{"compound": "cubic diamond (carbon)", "system": "(Al_C–Mg_C) defect complex, charge +1, spin 1, about C3v symmetry, nucleus: C with 4 C at 1.54 to 1.55 Å, 2.52 Å from the atom with the most spin, mean of 3 alike", "method": "DD-PBE0 on HSE06 geometries", "isotropic HFCC for ¹³C [MHz]": 2.71, "b(¹³C) (where A∥ = a + 2b) [MHz]": -0.61, "Voronoi spin population of the atom [electrons]": 0.010}
{"compound": "ordered Hf0.5Zr0.5O2", "space_group": "Pc, no. 7", "system": "(Si_Hf–Sr_Hf) defect complex, polar orthorhombic phase, Hf and Zr in alternate (001) planes, charge -1, spin 1/2, about C1 symmetry, nucleus: O with 1 O at 2.07 Å, 1 Hf at 2.14 Å and 2 Zr at 2.15 to 2.27 Å, with the most spin", "method": "HSE", "remark": "this charge is never the stable one", "¹⁷O HFC principal value A_ii (lowest in magnitude) [MHz]": 14.6, "oxygen-17 hyperfine interaction tensor eigenvalue with the middle absolute value [MHz]": 15.5, "principal component of A(¹⁷O) with the largest absolute value [MHz]": -272, "A_iso^core(¹⁷O) [MHz]": 82.1}
{"compound": "Nd-substituted polar orthorhombic ZrO2 with Nd on 6.25% of cation sites and 1.56% of the O sites vacant to compensate it", "system": "one Zr30Nd2O63 quasi-random supercell as a single-domain (001) film, equibiaxial strain of 0%, Voigt axes set with 1 on the long axis and 3 on the polarization vector counted from the fluorite structure", "method": "DFT-LDA", "remark": "not checked against measurements", "second-order elastic constant C11 [GPa]": 373, "second-order elastic constant C22 [GPa]": 369, "second-order elastic constant C33 [GPa]": 356, "second-order elastic constant C23 [GPa]": 127, "second-order elastic constant C13 [GPa]": 127, "second-order elastic constant C12 [GPa]": 156}
{"compound": "lead adatom on palladium (100)", "method": "transition-state theory on RPBE with PBEsol's prefactor", "remark": "the same calculation in r2SCAN+rVV10 missed its lab check on barriers; the slab's magnetism may be an artefact", "k_hop per path along the easiest direction (T = 25 °C) [s⁻¹]": 320, "k_hop per path along the easiest direction (T = 100 °C) [s⁻¹]": 29000, "k_hop per path along the easiest direction (T = 250 °C) [s⁻¹]": 5.1e+06, "k_hop per path along the easiest direction (T = 400 °C) [s⁻¹]": 8.8e+07}
{"compound": "baddeleyite (zirconium(IV) oxide)", "system": "(Y_Zr–H_i) defect complex, charge +1, spin 1/2, about C1 symmetry, nucleus: Zr with 7 O at 2.08 to 2.19 Å, 2.08 Å from the atom with the most spin", "method": "r²SCAN on HSE06 geometries", "remark": "a lower, rearranged state exists", "quadrupolar coupling constant of ⁹¹Zr [MHz]": -32.6, "Voronoi spin population of the atom [electrons]": -0.019}
{"compound": "water-induced Sc–O bond scission in aqueous ScCl2(H2O)-OSc(OH)2(H2O) (a molecular model of Sc2O3)", "system": "+3 explicit H2O, pure H2O, hydrolysis", "method": "ωB97M-V/SMD//B3LYP-D4", "remark": "this method missed its lab check; the change with temperature is unreliable; the metal has fewer neighbors than in many solids, so may react far more easily than its film; the metal may hold too few waters; ωB97M-V's barriers on metals are below measured ones; forms with a further bridge, which can be much lower, were left out", "ΔG‡ at 80 °C (maximum rise in G from the reactants or any prior minimum) [kJ/mol]": 62.3, "log₁₀(k_TST/s⁻¹) per bond (pure H₂O, 80 °C)": 3.7, "ΔG‡ at 160 °C (maximum rise in G from the reactants or any prior minimum) [kJ/mol]": 65.3, "log₁₀(k_TST/s⁻¹) per bond (pure H₂O, 160 °C)": 5.1}
{"compound": "α-cristobalite SiO2(101) with 4.9 single silanols per nm²", "system": "reaction O-InEt2* + NH3 → O-InEt(NH2)* + C2H6 (co-reactant's ligand exchange; following O-H* + InEt3 → O-InEt2* + C2H6; the grafted In is bonded to one O and one OH of the surface), 1.63 nm² cell", "method": "r²SCAN+rVV10", "ZPE correction to the activation energy relative to the adsorbed state [eV]": -0.14, "ΔE_ZPE of the TS, referenced to infinitely separated reactants [eV]": -0.03, "zero-point energy correction to the reaction energy (separated reactants to separated products) [eV]": 0.06}
{"compound": "TaSi2", "space_group": "P6222", "system": "free-standing 1.13 nm thick (10-11) film, 29 atomic layers, both faces Si-terminated and cut 0.67 Å above the next Si layer, 300 K, current along [1-210], by projection on atomic spheres", "method": "r²SCAN", "G_layer/G_total (ballistic, layer 7 from the top, Ta) [%]": 7.4, "G_layer/G_total (ballistic, layer 8 from the top, Si) [%]": 1.3, "G_layer/G_total (ballistic, layer 9 from the top, Si) [%]": 0.7, "G_layer/G_total (ballistic, layer 10 from the top, Si) [%]": 0.9, "G_layer/G_total (ballistic, layer 11 from the top, Si) [%]": 0.9, "G_layer/G_total (ballistic, layer 12 from the top, Si) [%]": 0.7}
{"compound": "Si(110), with one H on each top Si atom", "system": "etch step F(g) → F (on the site's neighbour Si), with the surface's Si-Si (the named bond) parted (the first reaction of F• near the Si-Si chain bond of (*Si)(*SiH)SiF2; once the site has reacted with 1 HF), 1.25 nm² cell", "method": "r²SCAN+rVV10", "remark": "its k-points omit Γ, so the gap may be too wide", "highest occupied level of the slab relative to the vacuum level before reaction [eV]": -5.50, "slab conduction band minimum (CBM) including surface states, relative to vacuum, before reaction [eV]": -3.45}
{"compound": "diffusion of the pair of substitutional Ag and a vacancy on Si sites in bulk C11b WSi2", "method": "r²SCAN", "remark": "not checked against measurements", "activation energy for migration [eV]": 0.82}
{"compound": "OH⁻ attack on a Sn(OH)3-OSn(OH)3 cluster representing SnO2 with Sn–O bond rupture in aqueous medium", "system": "with 4 extra water molecules treated explicitly, 1 mol L⁻¹ etchant, via hydrolysis", "method": "ωB97M-V/C-PCM//B3LYP-D4", "remark": "this method missed its lab check; the metal has fewer neighbors than in many solids, so may react far more easily than its film; the metal may hold too few waters; ωB97M-V's barriers on metals are below measured ones; forms with a further bridge, which can be much lower, were left out", "base-10 logarithm of the per-bond Eyring rate in s⁻¹ at 25 °C and an etchant concentration of 1 mol L⁻¹": 4.1}
{"compound": "reaction Ni(CH3CH(CH2)CH3)Cl* → Ni(CH3C(CH2)CH3)Cl* + H* on Al-terminated NiAl(100)", "method": "harmonic transition-state theory on RPBE//rev-vdW-DF2", "remark": "a bond is so stretched that an adsorbate may be little more than its pieces; the barrier may be too low, as DFT didn't follow the whole path", "log10(k_rev/s⁻¹) at 300 °C, per site at unit coverages": 8.4}
{"compound": "bare (111)-oriented Rh", "system": "band of the antisymmetric C-H stretch of CH3 bonded to O (2 modes per cell) at the reacting site before the step OMe* + H* → MeOH (earlier: MeOH dissociates at a bond to H), A_cell = 1.0 nm²", "method": "r²SCAN+rVV10", "average interatomic distance in the bonds that stretch [Å]": 1.093, "bond-parallel Cartesian force constant k_∥ between the two bonded atoms [eV/Å²]": 29.8}
{"compound": "wurtzite GaN", "space_group": "P63mc", "system": "Li on Ga's site next to O on N's site, charge 0, spin 1/2, about Cs symmetry, nucleus: O with 3 Ga at 1.95 to 1.97 Å and 1 Li at 2.01 Å, part of the defect, 3.49 Å from the atom with the most spin", "method": "HSE", "¹⁷O HFC principal value A_ii (lowest in magnitude) [MHz]": 0.67, "oxygen-17 hyperfine interaction tensor eigenvalue with the middle absolute value [MHz]": 0.69, "principal component of A(¹⁷O) with the largest absolute value [MHz]": -1.36, "A_iso^core(¹⁷O) [MHz]": 0.42}
{"compound": "Langmuir–Hinshelwood step BH3* + I* → BH2* + HI* on the (110) surface of Mo precovered with 6.2 I per nm²", "system": "lateral cell area: 1.12 nm²", "method": "harmonic transition-state theory on RPBE//rev-vdW-DF2", "remark": "the barrier may be too high, as the path starts above the reactants' lowest state", "log₁₀(k_1/s⁻¹), forward step, per site with θ = 1 for each adsorbed reactant, T = 200 °C": -3.3, "log₁₀(k_1/s⁻¹), forward step, per site with θ = 1 for each adsorbed reactant, T = 300 °C": -0.2, "log₁₀(k_1/s⁻¹), forward step, per site with θ = 1 for each adsorbed reactant, T = 400 °C": 2.0, "log10(k_rev/s⁻¹) at 300 °C, per site at unit coverages": 13.1}
{"compound": "polar orthorhombic HfO2 (space group Pca2_1) with 6.25% of the cations replaced by Ca and 12.5% by Nb", "system": "zero external stress, one special quasi-random Hf26Nb4Ca2O64 cell, domain-wall-free switching with interchange of the spacer and polar layers", "method": "r²SCAN", "remark": "not checked against measurements; another path to the same state is lower", "polarization reversal barrier [meV per formula unit]": 41.0}
{"compound": "wurtzite aluminium nitride", "space_group": "P63mc, no. 186", "system": "Al_N, total magnetic moment 2 μB for q = 0 and 1 μB for q = -1", "method": "HSE", "remark": "such energies were too low in their lab check", "E_em^vert (e⁻ capture, initial q = 0) [eV]": 0.91, "vertical optical ionization energy, electron to the conduction band, initial charge state -1 [eV]": 2.26, "vertical emission energy for radiative hole capture at charge state -1 [eV]": 3.33, "vertical optical ionization energy, hole to the valence band, initial charge state 0 [eV]": 4.69}
{"compound": "MgO", "space_group": "Fm-3m", "system": "Ti on Mg's site next to a vacancy of O, charge +1, spin 1/2, about C2v symmetry, nucleus: Mg with 5 O at 2.06 to 2.10 Å, 4.23 Å from the atom with the most spin", "method": "r²SCAN on HSE06 geometries", "²⁵Mg nuclear quadrupole coupling constant [MHz]": 3.28, "Voronoi spin population of the atom [electrons]": -0.021}
{"compound": "bare Ru(0001)", "system": "C atom (in C14H18Ru; bonded to H and 2 C, and to Ru of the surface; C-C 1.43 to 1.47 Å, C-surface Ru 2.19 Å) of reacted Ru(EtCp)2 (rearranged), coverage 0.99 per nm²", "method": "PBEsol ΔSCF on r²SCAN+rVV10 geometries", "remark": "its lab check passed, but had no case like this; other products may be lower", "C 1s core-level binding energy (CLBE, Fermi-level reference, aligned to one measured peak) [eV]": 283.83}
{"compound": "diffusion of the pair of substitutional Co and a vacancy on Rh sites along the Σ3 (111)[1-10] symmetric tilt grain boundary in CsCl-type RhAl", "method": "RPBE", "remark": "not checked against measurements", "energy of the defect at the boundary minus that of the same defect in bulk RhAl [eV]": -0.16}
{"compound": "the reaction CH3C(CH3)NCCH3* → CH3C(CH3)N* + CH3C* on Al-terminated Ni2Al3(10-11)", "method": "harmonic transition-state theory on rev-vdW-DF2", "remark": "this method missed its lab check on barriers", "log10(k_1/s⁻¹), forward step, T = 200 °C": 3.6, "log10(k_1/s⁻¹), forward step, T = 300 °C": 5.5, "log10(k_1/s⁻¹), forward step, T = 400 °C": 6.9, "log10(k_rev/s⁻¹) at 300 °C, per site at unit coverages": -8.7}
{"compound": "wurtzite cadmium(II) selenide", "system": "Er_Cd, growth conditions Δμ_Er = 0 eV and Δμ_Cd = 0 eV, measured from the elemental solids or gases", "method": "r²SCAN+rVV10 with HSE06 band edges + a hydrogenic model with r²SCAN's band mass", "remark": "the guest's 4f shell is frozen; not checked against measurements", "formation energy at the VBM for charge state 0 [eV]": -2.15}
{"compound": "Si2N2O/Si(001)", "system": "N atom (bonded to 2 Si at 1.66 to 1.69 Å with an angle of 138°; 3.5 Å from the defect's centre; 0.3 Å into the Si from the interface) at an N vacancy (charge -1; 3.2 Å into the amorphous Si2N2O from the interface) in a stack", "method": "r²SCAN ΔSCF on HSE06 geometries", "remark": "atoms' shifts narrowly missed their lab check; one small model of the interface; includes this model's interface dipole", "N 1s BE shift (reference: mean peak position inside the amorphous Si2N2O, defect absent) [eV]": -2.51}
{"compound": "EtSH adsorbed on bare α-Al2O3(1-102)", "system": "non-dissociative adsorption, θ = 0.82 nm⁻²", "method": "r²SCAN+rVV10", "remark": "not checked against measurements; at best metastable, as a reacted form is lower in r2SCAN+rVV10", "adsorption energy, negative when adsorption is favourable [eV]": -1.31}
{"compound": "SnCl2 + SiF4 → SnClF + SiClF3 TS (ligand exchange, gas phase)", "system": "2-step reaction in the singlet state, step 2", "method": "ωB97X-D3(BJ)", "Si–Cl separation for the bond created by the reaction [Å]": 2.07, "MBO of the Si–Cl bond that forms in the reaction": 1.03}
{"compound": "hydroxylated monoclinic HfO2(-111) with terminal and bridging OH densities of 2.3 and 2.3 nm⁻² respectively", "system": "band of the Hf-O stretch of O bonded to Hf and Mo (mixed with the antisymmetric Hf-O stretch of O bonded to three Hf and Mo; Mo-O stretch of O bonded to three Hf and Mo; one mode per cell) at the reacting site before the step O-H* + O-MoO2Cl* → (O)2MoO2* + HCl (earlier: MoO2Cl2 binds at O-H and loses Cl as HCl), A_cell = 1.3 nm²", "method": "GGA-PBEsol", "remark": "such values missed their lab check in r2SCAN+rVV10; other bonds also changed, which the equation doesn't show", "harmonic vibrational frequency [cm-1]": 493}
{"compound": "amorphous HfO2 on an amorphous SiO2 substrate", "system": "Si atom (bonded to 4 O at 1.58 to 1.72 Å; 4.2 Å from the defect's centre; 0.9 Å into the amorphous SiO2 from the interface) at interstitial H (charge +1; 0.9 Å into the amorphous SiO2 from the interface) in a stack", "method": "HSE", "remark": "one small model of the interface", "ground-state IAO charge of Si [e]": 1.75}
{"compound": "vacuum-separated ZrO2 (101) slab containing 6 cation planes and constructed from the tetragonal structure (space group P42/nmc)", "system": "indexed on a 3.6 × 3.6 × 5.2 Å cell, with 2 H2O taken up on each face, doped with 1 Ti for Zr per 45 Å² cell, dopants in the outermost cation layer", "method": "r²SCAN+rVV10", "remark": "not checked against measurements; sensitive to the arrangement of H", "Δ(E_vac,near − E_vac,far) on doping (faces near to and far from the dopants) [eV]": 0.24}
{"compound": "an O vacancy with added NH near the interface of amorphous ZrO2 on amorphous Al2O3", "system": "0.1 Å into the amorphous Al2O3 from interface 1", "method": "HISS", "remark": "one site in one model; includes a wider rearrangement of the stack; a lower structure may be missing; not checked against measurements", "reaction energy for passivation with N2 and H2 molecules as sources and sinks of atoms (negative if exothermic), E_F at mid-gap of amorphous ZrO2 [eV]": -0.14, "passivation reaction energy ΔE (reactant NH3, product H2, negative if exothermic), E_F at amorphous ZrO2 midgap [eV]": 1.08}
{"compound": "zinc monoxide", "space_group": "P63mc, no. 186", "system": "zinc vacancy at the mixed (a+c) threading dislocation, slip vector 1/3⟨11-23⟩, slip plane (1-100), line sense [0001], minimum-energy core found, single defect in a cell 10.4 Å long along the line", "method": "r²SCAN", "distance of the lowest-energy site from the dislocation core centre, charge state 0 [Å]": 3.4, "ΔV/V (Voronoi) of its most favorable site in the clean core (q = 0) [%]": 5.8}
{"compound": "clean TiN(100) surface", "system": "N atom (in C12H29N3Ta; bonded to 2 C and Ta, and to Ti of the surface) of the adsorbed product of the step Ta(NtBu)(NEt2)3 → Ta(NtBu)(NEt2)2* + NEt2*, adsorbate coverage of 0.86 per nm²", "method": "r²SCAN+rVV10", "remark": "the product may have lower forms", "distance from N to its nearest bonded C neighbour [Å]": 1.48, "maximum bond distance r_max(N–C) [Å]": 1.49, "internuclear distance of the nitrogen-tantalum bond [Å]": 2.12, "bond length between adsorbate N and surface Ti [Å]": 2.31, "vertical distance above the highest heavy atom of the adsorbate-free surface [Å]": 2.3}
{"compound": "gaseous AlCl3(NCMe)", "system": "name: (acetonitrile)trichloroaluminium", "method": "binary-encounter-Bethe (BEB) theory on G0W0 levels//ωB97X-D3(BJ)", "remark": "not checked against measurements", "σ_ion (total, electron impact, 100 eV) [Å²]": 18.6, "σ_ion (total, electron impact, 200 eV) [Å²]": 14.4, "σ_ion (total, electron impact, 500 eV) [Å²]": 8.24, "σ_ion (total, electron impact, 1000 eV) [Å²]": 4.94}